Simulation summary

bare Ir(111) slab, surface Ir atom (bonded to 9 Ir, and to C of the adsorbate; level with the adsorbate-free surface's top heavy atom; one of 4 alike) beside the adsorbed product of the step CCTBA → CO* + C11H10Co2O5* (CCTBA dissociates at its Co-C bond), coverage 0.98 per nm²; r2SCAN on r2SCAN+rVV10 geometries (remark: the product may have lower forms); Bader atomic charge q(Ir) in the electronic ground state: 0.03 e; Bader charge of Ir with the core hole (hole charge included): -0.13 e; initial-state ΔBE(Ir 4f7/2) range across like atoms (max − min): 0.27 eV
TaN (P-62m), Ir migration by the vacancy mechanism, on Ta's site, paired with a vacancy of Ta; r²SCAN; Bader charge on Ir in the most stable configuration: -0.15 e; Ir magnetic moment in the lowest-energy configuration: 0 μ_B; relaxation volume Ω_rel of the lowest-energy state: -3.4 Å³; closest Ir-N contact in the lowest-energy structure: 2.06 Å; closest Ir-Ta contact in the lowest-energy structure: 2.48 Å